Calculated properties

| formula | case | theory | remark | segregation energy from the film's middle (negative if favorable) [eV per Y] |
|---|---|---|---|---|
| substrate-free HfO2 film 6 cation layers thick, cut parallel to the (101) plane of the tetragonal P42/nmc crystal | indexed on a 3.6 × 3.6 × 5.2 Å cell, bare, doped with 1 Y for Hf and 1 interstitial H per 45 Å² cell, dopants in the outermost cation layer | one-shot HSE06 on r²SCAN+rVV10 orbitals and geometries | the same calculation in r2SCAN+rVV10 missed its lab check; the doped film is only metastable; the doped film is only metastable with the dopants in the middle | -2.311 |
| a free-standing (101) film of 6 cation layers cut from tetragonal (P42/nmc) ZrO2 | indexed on a 3.6 × 3.6 × 5.2 Å cell, 1×2 cell, bare, doped with 2 Y for Zr and 1 O vacancy per 91 Å² cell, dopants in the second cation layer | LDA on r²SCAN+rVV10 geometries | the same calculation in r2SCAN+rVV10 missed its lab check | -0.634 |